* isolated system of one neutral arsenic atom and one neutral rhodium atom, lowest electronic state found, relative to the separate atoms: scalar-relativistic r2SCAN (remark: not checked against measurements) interaction energy ΔE_int at 1.3 Å 37.08 eV, interaction energy ΔE_int at 1.4 Å 21.34 eV, interaction energy ΔE_int at 1.5 Å 11.48 eV, interaction energy ΔE_int at 1.6 Å 5.325 eV, interaction energy ΔE_int at 1.8 Å -0.665 eV, interaction energy ΔE_int at 2 Å -2.416 eV
* an isolated pair of neutral Br and Au atoms, lowest electronic state found, relative to the separate atoms: scalar-relativistic PBE0 (remark: not checked against measurements) interaction energy ΔE_int at 0.35 Å 9443.9 eV, interaction energy ΔE_int at 0.4 Å 6509.0 eV, interaction energy ΔE_int at 0.45 Å 4591.7 eV, interaction energy ΔE_int at 0.5 Å 3266.1 eV, interaction energy ΔE_int at 0.6 Å 1730.3 eV, interaction energy ΔE_int at 0.7 Å 993.4 eV
* isolated system of one neutral gallium atom and one neutral indium atom, lowest electronic state found, relative to the separate atoms: scalar-relativistic LDA (remark: not checked against measurements) interaction energy ΔE_int at 0.3 Å 9331.0 eV, interaction energy ΔE_int at 0.35 Å 6248.0 eV, interaction energy ΔE_int at 0.4 Å 4385.4 eV, interaction energy ΔE_int at 0.45 Å 3134.7 eV, interaction energy ΔE_int at 0.5 Å 2227.5 eV, interaction energy ΔE_int at 0.6 Å 1198.8 eV
* isolated system of one neutral beryllium atom and one neutral silver atom, lowest electronic state found, relative to the separate atoms: scalar-relativistic LDA (remark: not checked against measurements) interaction energy ΔE_int at 0.9 Å 52.04 eV, interaction energy ΔE_int at 1 Å 31.46 eV, interaction energy ΔE_int at 1.1 Å 19.16 eV, interaction energy ΔE_int at 1.2 Å 11.59 eV, interaction energy ΔE_int at 1.3 Å 6.781 eV, interaction energy ΔE_int at 1.4 Å 3.644 eV
* isolated system of one neutral iron atom and one neutral gold atom, lowest electronic state found, relative to the separate atoms: scalar-relativistic PBE0 (remark: not checked against measurements) interaction energy ΔE_int at 1.4 Å 26.31 eV, interaction energy ΔE_int at 1.5 Å 16.47 eV, interaction energy ΔE_int at 1.6 Å 9.665 eV, interaction energy ΔE_int at 1.8 Å 2.350 eV, interaction energy ΔE_int at 2 Å -0.677 eV, interaction energy ΔE_int at 2.2 Å -1.789 eV
* isolated system of one neutral copper atom and one neutral cesium atom, lowest electronic state found, relative to the separate atoms: scalar-relativistic r2SCAN (remark: not checked against measurements) interaction energy ΔE_int at 0.3 Å 9554.9 eV, interaction energy ΔE_int at 0.35 Å 6426.4 eV, interaction energy ΔE_int at 0.45 Å 3183.9 eV, interaction energy ΔE_int at 0.5 Å 2275.9 eV, interaction energy ΔE_int at 0.6 Å 1252.9 eV, interaction energy ΔE_int at 0.7 Å 737.9 eV
* isolated system of one neutral lithium atom and one neutral tellurium atom, lowest electronic state found, relative to the separate atoms: scalar-relativistic r2SCAN (remark: not checked against measurements) interaction energy ΔE_int at 0.8 Å 85.18 eV, interaction energy ΔE_int at 0.9 Å 54.43 eV, interaction energy ΔE_int at 1 Å 35.88 eV, interaction energy ΔE_int at 1.1 Å 24.30 eV, interaction energy ΔE_int at 1.2 Å 16.66 eV, interaction energy ΔE_int at 1.3 Å 11.34 eV
* an isolated pair of neutral Na and Hg atoms, lowest electronic state found, relative to the separate atoms: scalar-relativistic Hartree-Fock (remark: not checked against measurements) interaction energy ΔE_int at 0.6 Å 746.9 eV, interaction energy ΔE_int at 0.7 Å 442.1 eV, interaction energy ΔE_int at 0.8 Å 274.3 eV, interaction energy ΔE_int at 0.9 Å 176.4 eV, interaction energy ΔE_int at 1 Å 115.7 eV, interaction energy ΔE_int at 1.1 Å 76.44 eV
* isolated system of one neutral rubidium atom and one neutral lutetium atom, lowest electronic state found, relative to the separate atoms: scalar-relativistic Hartree-Fock (remark: not checked against measurements) interaction energy ΔE_int at 1.4 Å 50.41 eV, interaction energy ΔE_int at 1.5 Å 36.27 eV, interaction energy ΔE_int at 1.6 Å 26.48 eV, interaction energy ΔE_int at 1.8 Å 14.59 eV, interaction energy ΔE_int at 2 Å 8.326 eV, interaction energy ΔE_int at 2.2 Å 4.867 eV
* isolated system of one neutral sodium atom and one neutral niobium atom, lowest electronic state found, relative to the separate atoms: scalar-relativistic Hartree-Fock (remark: not checked against measurements) interaction energy ΔE_int at 1.1 Å 60.09 eV, interaction energy ΔE_int at 1.2 Å 40.74 eV, interaction energy ΔE_int at 1.3 Å 27.58 eV, interaction energy ΔE_int at 1.4 Å 18.79 eV, interaction energy ΔE_int at 1.5 Å 12.99 eV, interaction energy ΔE_int at 1.6 Å 9.176 eV
* isolated system of one neutral sodium atom and one neutral palladium atom, lowest electronic state found, relative to the separate atoms: scalar-relativistic Hartree-Fock (remark: not checked against measurements) interaction energy ΔE_int at 1.8 Å 2.850 eV, interaction energy ΔE_int at 2 Å 1.144 eV, interaction energy ΔE_int at 2.2 Å 0.350 eV
* isolated system of one neutral cadmium atom and one neutral tellurium atom, lowest electronic state found, relative to the separate atoms: scalar-relativistic LDA (remark: not checked against measurements) interaction energy ΔE_int at 0.8 Å 697.8 eV, interaction energy ΔE_int at 0.9 Å 444.7 eV, interaction energy ΔE_int at 1 Å 281.7 eV, interaction energy ΔE_int at 1.1 Å 178.0 eV, interaction energy ΔE_int at 1.2 Å 112.9 eV, interaction energy ΔE_int at 1.3 Å 72.04 eV
* isolated system of one neutral lithium atom and one neutral molybdenum atom, lowest electronic state found, relative to the separate atoms: scalar-relativistic r2SCAN (remark: not checked against measurements) interaction energy ΔE_int at 0.1 Å 8639.1 eV, interaction energy ΔE_int at 0.125 Å 5964.3 eV, interaction energy ΔE_int at 0.15 Å 4314.7 eV, interaction energy ΔE_int at 0.2 Å 2515.8 eV, interaction energy ΔE_int at 0.25 Å 1633.1 eV, interaction energy ΔE_int at 0.3 Å 1124.8 eV
* isolated system of one neutral selenium atom and one neutral niobium atom, lowest electronic state found, relative to the separate atoms: scalar-relativistic ωB97M-V (remark: not checked against measurements) interaction energy ΔE_int at 0.7 Å 660.1 eV, interaction energy ΔE_int at 0.8 Å 405.9 eV, interaction energy ΔE_int at 0.9 Å 259.9 eV, interaction energy ΔE_int at 1 Å 169.0 eV, interaction energy ΔE_int at 1.1 Å 110.5 eV, interaction energy ΔE_int at 1.2 Å 72.53 eV
* isolated system of one neutral hydrogen atom and one neutral cadmium atom, lowest electronic state found, relative to the separate atoms: scalar-relativistic LDA (remark: not checked against measurements) interaction energy ΔE_int at 0.25 Å 632.7 eV, interaction energy ΔE_int at 0.3 Å 431.2 eV, interaction energy ΔE_int at 0.35 Å 300.1 eV, interaction energy ΔE_int at 0.4 Å 212.0 eV, interaction energy ΔE_int at 0.45 Å 152.0 eV, interaction energy ΔE_int at 0.5 Å 110.7 eV
* isolated system of one neutral potassium atom and one neutral platinum atom, lowest electronic state found, relative to the separate atoms: scalar-relativistic LDA (remark: not checked against measurements; lacks spin-orbit coupling, which matters here) interaction energy ΔE_int at 1.6 Å 5.573 eV, interaction energy ΔE_int at 1.8 Å 0.020 eV, interaction energy ΔE_int at 2 Å -1.977 eV, interaction energy ΔE_int at 2.2 Å -2.617 eV
* isolated system of one neutral iron atom and one neutral osmium atom, lowest electronic state found, relative to the separate atoms: scalar-relativistic LDA (remark: not checked against measurements) interaction energy ΔE_int at 0.3 Å 10767.0 eV, interaction energy ΔE_int at 0.35 Å 7121.6 eV, interaction energy ΔE_int at 0.4 Å 4810.4 eV, interaction energy ΔE_int at 0.45 Å 3353.2 eV, interaction energy ΔE_int at 0.5 Å 2403.3 eV, interaction energy ΔE_int at 0.6 Å 1292.4 eV
* an isolated pair of neutral Cl and Mn atoms, lowest electronic state found, relative to the separate atoms: scalar-relativistic r2SCAN (remark: not checked against measurements) interaction energy ΔE_int at 0.2 Å 8144.0 eV, interaction energy ΔE_int at 0.25 Å 5157.1 eV, interaction energy ΔE_int at 0.3 Å 3376.2 eV, interaction energy ΔE_int at 0.35 Å 2296.5 eV, interaction energy ΔE_int at 0.4 Å 1606.1 eV, interaction energy ΔE_int at 0.45 Å 1151.7 eV
* isolated system of one neutral sulfur atom and one neutral niobium atom, lowest electronic state found, relative to the separate atoms: scalar-relativistic LDA (remark: not checked against measurements) interaction energy ΔE_int at 0.2 Å 11798.1 eV, interaction energy ΔE_int at 0.25 Å 7215.9 eV, interaction energy ΔE_int at 0.3 Å 4722.2 eV, interaction energy ΔE_int at 0.35 Å 3277.9 eV, interaction energy ΔE_int at 0.4 Å 2350.0 eV, interaction energy ΔE_int at 0.45 Å 1676.8 eV
* isolated system of one neutral potassium atom and one neutral selenium atom, lowest electronic state found, relative to the separate atoms: scalar-relativistic LDA (remark: not checked against measurements) interaction energy ΔE_int at 0.2 Å 11779.0 eV, interaction energy ΔE_int at 0.25 Å 7187.4 eV, interaction energy ΔE_int at 0.3 Å 4665.4 eV, interaction energy ΔE_int at 0.35 Å 3204.8 eV, interaction energy ΔE_int at 0.4 Å 2305.2 eV, interaction energy ΔE_int at 0.45 Å 1677.7 eV
* isolated system of one neutral aluminum atom and one neutral cadmium atom, lowest electronic state found, relative to the separate atoms: scalar-relativistic Hartree-Fock (remark: not checked against measurements) interaction energy ΔE_int at 1.1 Å 68.10 eV, interaction energy ΔE_int at 1.2 Å 44.57 eV, interaction energy ΔE_int at 1.3 Å 30.01 eV, interaction energy ΔE_int at 1.4 Å 20.72 eV, interaction energy ΔE_int at 1.5 Å 14.61 eV, interaction energy ΔE_int at 1.6 Å 10.47 eV
* isolated system of one neutral thallium atom and one neutral bismuth atom, lowest electronic state found, relative to the separate atoms: scalar-relativistic r2SCAN (remark: not checked against measurements; lacks spin-orbit coupling, which matters here) interaction energy ΔE_int at 1.2 Å 182.2 eV, interaction energy ΔE_int at 1.3 Å 118.1 eV, interaction energy ΔE_int at 1.4 Å 76.89 eV, interaction energy ΔE_int at 1.5 Å 50.21 eV, interaction energy ΔE_int at 1.6 Å 32.75 eV, interaction energy ΔE_int at 1.8 Å 13.64 eV
* isolated system of one neutral calcium atom and one neutral silver atom, lowest electronic state found, relative to the separate atoms: scalar-relativistic PBE0 (remark: not checked against measurements) interaction energy ΔE_int at 1.2 Å 53.99 eV, interaction energy ΔE_int at 1.3 Å 35.70 eV, interaction energy ΔE_int at 1.4 Å 23.68 eV, interaction energy ΔE_int at 1.5 Å 15.74 eV, interaction energy ΔE_int at 1.6 Å 10.39 eV, interaction energy ΔE_int at 1.8 Å 4.379 eV
* isolated system of one neutral indium atom and one neutral osmium atom, lowest electronic state found, relative to the separate atoms: scalar-relativistic PBE0 (remark: not checked against measurements) interaction energy ΔE_int at 0.4 Å 8206.2 eV, interaction energy ΔE_int at 0.45 Å 5679.0 eV, interaction energy ΔE_int at 0.5 Å 4053.3 eV, interaction energy ΔE_int at 0.6 Å 2216.6 eV, interaction energy ΔE_int at 0.7 Å 1269.5 eV, interaction energy ΔE_int at 0.8 Å 743.7 eV